La2Au3Sn6 (Cmcm): theory against experiment

Band gap. Calculations give 0.00 eV with r2SCAN. Measurements give 0 eV (La2Zn3Ge6 type, a metal, no gap).